crystal, case, theory, remark, result
"(Si, Ce)-codoped t-ZrO₂ (P42/nmc) with dopants on 6.25% and 6.25% of cation sites, respectively", "stress-free, one quasi-random Zr28Si2Ce2O64 cell", LDA, not checked against measurements, "min(apc, bpc, cpc) 5.050 Å; intermediate pseudocubic lattice constant 5.074 Å; largest of the three pseudocubic cell lengths 5.075 Å"
perovskite CaTiO3 with 6 Hf for Ti in 8 formula units, "one quasi-random cell, stress-free, space group P1, pseudocubic axes a ≤ b ≤ c, single domain at 0 K and fixed strain", PBEsol, "not checked against measurements; the cell is polar, so this may be a frozen ferroelectric's response; r2SCAN+rVV10 overestimates undoped CaTiO3's permittivity", "differential permittivity along a averaged over fields from −1 to +1 MV/cm 56.3; polarization change ΔP along a under 1 MV/cm applied in the dielectrically stiffer sense 4.89 μC cm⁻²; energy storage density at 1 MV/cm along the a axis, in the stiffer sense 2.42 J/cm³; field-induced polarization along a at 1 MV/cm (softer sense) 4.90 μC cm⁻²; Wst (1 MV/cm, E ∥ a, softer sense) 2.43 J/cm³"
gaseous LaEtCl2, name: dichloro(ethyl)lanthanum, binary-encounter-Bethe (BEB) theory on Hartree-Fock orbitals with an ωB97M-V threshold, not checked against measurements; Hartree-Fock's electronic state may differ from DFT's, maximum total electron ionization cross section σ_max 17.1 Å²; energy of the electron-impact ionisation cross-section maximum 69 eV
amorphous InGaZnO₄ generated with a cooling rate of 3 K/ps, hydroxyl's O at interstitial H (charge -1; with two electrons trapped on metals), r²SCAN ΔSCF, "a learned potential made the glass; without the cell's charged background, about 0.2 eV higher per unit of positive charge; some sites may ionize in a larger cell; some sites aren't minima in HSE06; most sites include a lasting rearrangement of the glass; most sites are probably less stable than at charge +1", "average O 1s chemical shift from the mean oxygen binding energy in the defect-free film (28 sites) 1.03 eV; minimum ΔEB(O 1s) over 28 sites, referenced to the mean for O in the defect-free film 0.02 eV; O 1s core-level binding energy shift relative to the O average in the defect-free film (maximum over 28 sites) 2.14 eV; ΔBE(O 1s) vs. the defect-free film's O mean, avg. of the 3 sites bonded to 1 Ga + 1 Zn 1.18 eV; ΔBE(O 1s) vs. the defect-free film's O mean, avg. of the 3 sites bonded to 2 In + 1 Zn 1.34 eV; ΔBE(O 1s) vs. the defect-free film's O mean, avg. of the 4 sites bonded to 1 In + 1 Ga 0.91 eV"
Al(N(CH3)2)(iPr-amd) adsorbed on Al/Ni-terminated NiAl(110), "iPr-amd: N,N'-diisopropylacetamidinate", rev-vdW-DF2, -, "r_max(C–N), adsorbate-internal bonds 1.48 Å"
the gas-phase dissociative ionization e⁻ + AlMe3(OH2) → AlMe3 + H2O⁺ + 2 e⁻, -, B2GP-PLYP-D3(BJ)//ωB97X-D3(BJ), not checked against measurements, 0 K thermochemical limit for the reaction 13.12 eV
amorphous In-Ga-Zn oxide (In:Ga:Zn = 5:1:6), "In atom (bonded to 6 O at 2.08 to 2.33 Å) (the lower in coupling of 2 such), defect-free, quenched sample 3", LAK on r²SCAN geometries, "such values missed their lab check, which had only other elements; a learned potential made the glass", ¹¹⁵In quadrupolar coupling constant C_Q -237 MHz
"otherwise H-covered Si(001)-2×1, with its top two layers of Ge", "reaction Cl* + H* → HCl(g) (recombinative desorption) at neighbouring atoms of two dimers in one row (Ge-Cl and Ge-H), 2.36 nm² cell", r²SCAN+rVV10, not checked against measurements, energy of reaction to the separated products 2.42 eV; reaction energy with products still adsorbed 2.07 eV; energy needed to release the adsorbed product into the gas phase 0.35 eV